Simulation summary

trigonal MgCdZnS3 (magnesium cadmium zinc sulfide) (P3m1) by DFT (PBEsol) → bulk modulus B0 64 GPa
Pt3Al (Pm-3m), on the lattice of Pt3Ga by MACE-MPA-0 (machine-learned potential) → bulk modulus B0 213 GPa